Simulation summary

H-transfer step from adsorbed CF₃CHO to the Ir(100) surface, CF₃CHO* → CF₃CO* + H* | harmonic transition-state theory on rev-vdW-DF2 (remark: this method missed its lab check on barriers; no saddle was found on the path) | base-10 logarithm of the per-site reverse rate constant in s⁻¹ at 300 °C and unit coverages 4.8 | log₁₀ of the surface reaction probability per collision from the gas phase at 300 °C 0.0